DFT results

* Nb3WO8 in P2/m, -3% uniaxial strain along [010]: PET-MAD-S 1.6 (machine-learned potential) ΔE vs. the undeformed cell 8.956 meV per atom, stress along the uniaxial loading direction (positive for tension) -8.719 GPa
* antifluorite K2O in Fm-3m, +1.6% uniaxial strain along [111]: PET-OMAD-S (machine-learned potential) ΔE vs. the undeformed cell 0.319 meV per atom, stress along the uniaxial loading direction (positive for tension) 0.289 GPa
* HfO2 in P-3m1, +3.6% shear strain between [11-20] and [0001]: PBE+D3(BJ) ΔE vs. the undeformed cell 0.204 meV per atom, τ 0.113 GPa
* Ag4Cu3Al in Pmm2, No. 25, +3% biaxial strain in the (100) plane, other dimensions held: EAM (force field) ΔE vs. the undeformed cell 21.07 meV per atom, average in-plane stress (tensile positive) 6.875 GPa
* Ta2PdS6, two-dimensional (2D) nanosheet, +1.5% biaxial strain in its plane: PET-OMAD-S (machine-learned potential) ΔE vs. the undeformed cell 4.921 meV per atom, mean in-plane stress (σxx + σyy)/2 (negative in compression) 1.584 N/m
* α-W, -4.5% biaxial strain in the (001) plane: PET-OMat-S (machine-learned potential) ΔE vs. the undeformed cell 114.0 meV per atom, average in-plane stress (tensile positive) -25.02 GPa
* Ga5AlN6 in Cm, -1.6% biaxial strain in the (001) plane: PBEsol ΔE vs. the undeformed cell 6.745 meV per atom, average in-plane stress (tensile positive) -6.002 GPa
* MnFe2Co8Ni in Cmm2, No. 35, -3.6% biaxial strain in the (001) plane, other dimensions held: MEAM (force field) ΔE vs. the undeformed cell 40.66 meV per atom, average in-plane stress (tensile positive) -17.61 GPa
* zinc-blende HfC, +3% uniaxial strain along [001]: PBEsol ΔE vs. the undeformed cell 1.641 meV per atom, stress along the uniaxial loading direction (positive for tension) 1.585 GPa
* WMoGe2Si2 in Cm, No. 8, +2% biaxial strain in the (001) plane: PET-OMat-S (machine-learned potential) ΔE vs. the undeformed cell 15.22 meV per atom, average in-plane stress (tensile positive) 8.037 GPa
* VAsO5 in P-1, No. 2, +1% biaxial strain in the (001) plane: MACE-MPA-0+D3(BJ) (machine-learned potential) ΔE vs. the undeformed cell 1.104 meV per atom, average in-plane stress (tensile positive) 1.124 GPa
* Pb2MgMoO6 in I4/m, No. 87, -3% biaxial strain in the (001) plane: PET-OMat-S (machine-learned potential) ΔE vs. the undeformed cell 13.31 meV per atom, average in-plane stress (tensile positive) -5.646 GPa